Formula	System	Theory	Remark	BE(Ir 4f7/2) relative to the Fermi edge with single-line experimental calibration [eV]	EB(Ir 4f7/2) − EB(substrate Ir 4f7/2) [eV]	Ir 4f7/2 XPS shift due to initial-state effects, measured from the substrate's own peak [eV]	Final-state contribution to the Ir 4f7/2 core-level shift relative to the substrate peak [eV]
bare Ir(111)	surface Ir atom (bonded to 9 Ir, and to Si of the adsorbate; 0.1 Å above the adsorbate-free surface's top heavy atom) beside reacted trisilylamine (split into H3NSi3 (on Ir) and 6 × H (on Ir)), coverage 0.98 per nm²	r2SCAN ΔSCF on r2SCAN+rVV10 geometries	its lab check passed, but had no case like this; other products may be lower	60.46	-0.35	-0.48	0.13